{"compound": "NiSe₆Br₂", "space_group": "P-1", "method": "DFT (PBEsol)", "hole mass (harmonic mean over directions) [m_e]": 1.349}
{"compound": "BiSb₃Te₄I₄", "space_group": "P3m1", "method": "rVV10", "hole mass (harmonic mean over directions) [m_e]": 0.534, "shear modulus (Hill average) [GPa]": 13.20, "Young's modulus (Hill average) [GPa]": 33.68, "elastic constant C11 [GPa]": 50.88, "elastic constant C12 [GPa]": 15.52, "elastic constant C13 [GPa]": 15.87}